single platinum adatom on a pseudomorphic ruthenium monolayer on platinum (111) by PBEsol (remark: the same calculation in r2SCAN+rVV10 missed its lab check on metal adatoms; the added element's arrangement is assumed) → adsorption energy from the free atom (negative if bound) -6.595 eV
isolated Al adatom on Ag(111) under 1.5% biaxial compressive strain by PBEsol (remark: the same calculation in r2SCAN+rVV10 missed its lab check on metal adatoms) → adsorption energy from the free atom (negative if bound) -2.859 eV
single Y atom adsorbed on Au(100) by PBEsol (remark: the same calculation in r2SCAN+rVV10 missed its lab check on metal adatoms; the adatom is metastable, as it's lower once it enters or rearranges the surface) → adsorption energy from the free atom (negative if bound) -5.845 eV
a single Co adatom on Ir(111) with a quarter monolayer of O by RPBE (remark: the same calculation in r2SCAN+rVV10 missed its lab check on metal adatoms; a lower site may have been missed; the adatom is metastable, as it's lower once it enters or rearranges the surface; functionals disagree on its spin; the added element's arrangement is assumed) → adsorption energy from the free atom (negative if bound) -3.829 eV
isolated Co atom adsorbed on Ta(110) covered by two pseudomorphic W overlayers by RPBE (remark: the same calculation in r2SCAN+rVV10 missed its lab check on metal adatoms; the added element's arrangement is assumed) → adsorption energy from the free atom (negative if bound) -4.098 eV
single Sn atom adsorbed on Cu(110) by PBEsol (remark: the same calculation in r2SCAN+rVV10 missed its lab check on metal adatoms) → adsorption energy from the free atom (negative if bound) -4.521 eV
single P atom adsorbed on Fe(100) by RPBE (remark: not checked against measurements) → adsorption energy from the free atom (negative if bound) -5.314 eV
isolated Pt adatom on monolayer WS2 under 3% biaxial tensile strain by r²SCAN+rVV10 (remark: this method missed its lab check on metal adatoms) → adsorption energy from the free atom (negative if bound) -3.010 eV
single Co adatom on 1L-MoSe2 by r²SCAN+rVV10 (remark: this method missed its lab check on metal adatoms) → adsorption energy from the free atom (negative if bound) -1.994 eV
lone Hf adatom on an octahedrally coordinated (1T) ZrS2 monolayer by HSE06+D3(BJ)//r²SCAN+rVV10 (remark: the same calculation in r2SCAN+rVV10 missed its lab check on metal adatoms) → adsorption energy from the free atom (negative if bound) -5.545 eV